HSE06 gives a neutral La vacancy defect ($\mathrm{v_{La}}$) (5-fold site) in La$_{3}$Pt$_{2}$ (space group R$\bar{3}$, #148) (supercell size: 30 atoms, chemical potential limit: La-rich) (remark: doubtful: it includes the strain energy of another functional's geometry) a defect formation energy of 0.68 eV.

LDA gives SnPtS2Te2 (space group P3m1) (remark: doubtful: it includes the strain energy of another functional's geometry) a formation enthalpy of -0.40 eV atom⁻¹.

SevenNet-l3i5 (machine-learned potential) predicts that Ir3SSeTe4 (space group Cm) has a V/N of 22.7 A^3/atom.

PBEsol predicts that a (100)-oriented AuAsTe surface (space group C2/m, #12) (11.5-Å-thick slab) has a surface energy σ of 0.49 J m-2.